DFT results

PBE0-D3(BJ) on r2SCAN+rVV10 geometries predicts that one CO2 molecule in GeS<sub>2</sub> with an amorphous structure (at one cell's bottleneck, centred 2.53 Å from the nearest atom of the undisturbed glass, closest contact O to S 2.82 Å) (remark: not checked against measurements; a learned potential made the glass) has a permeation activation energy E<sub>P</sub> (maximum along the most favorable pathway through the glass, measured from the free gas) of 0.25 eV and an E<sub>a</sub> for diffusion (highest transition state on the easiest route through the glass vs. the most stable site) of 0.65 eV.
HSE06-D3(BJ)//r2SCAN+rVV10 predicts that the reaction O-H* + O-ZnCl* → (O)2Zn* + HCl (later ligand exchange; following O-H* + ZnCl2 → O-ZnCl* + HCl; the grafted Zn is bonded to one O and one OH of the surface) on wurtzite-type ZnO(0001) with a hydroxyl coverage of 5.6 bridging OH per nm² (1.08 nm² cell) (remark: not checked against measurements; the polar slab has an unscreened field) has an energy of the separated products relative to the initial state of 3.07 eV, a ΔE<sub>rxn</sub>,sep at the best site found of 2.91 eV, a reaction energy to the adsorbed products, before desorption of 2.63 eV and a desorption energy E<sub>des</sub> of the gaseous product of 0.44 eV.
HSE06 hybrid DFT gives a gallium-vacancy complex in silicon (in its lowest form at each charge) an algebraically smallest eigenvalue of P<sub>ij</sub>, the elastic dipole tensor, in the 0 charge state (positive if the crystal expands) of -12.5 eV, a median of the three elastic dipole tensor eigenvalues for the defect with charge 0 (positive when the crystal tends to expand) of -4.6 eV and a largest principal value of the elastic dipole tensor in charge state 0 (positive for lattice expansion) of 2.1 eV.
r2SCAN+rVV10 gives the reaction B-C + CH3OH → B-OCH3 + H-C of one molecule with one B-C bond in amorphous SiBCN with 8% H (modelled as Si28B24N54C8H10) (at one 1.55 Å bond picked as typical, with the attacked B bonded to 2 N and 1 C, and the leaving C to 2 B and 2 Si at angles of 99°, 111° and 118° to the bond, at the transition state) (remark: the glass is a bond-switching model) an imaginary vibrational frequency with the remaining glass atoms frozen of 1157 cm⁻¹, a separation between the B under attack and the departing C of 1.83 Å, a B–O distance (attacked atom to the molecule's O) of 1.55 Å, a distance between the O of the molecule and the transferred H of 1.34 Å and an internuclear distance r from the migrating H to the leaving-group C of 1.33 Å.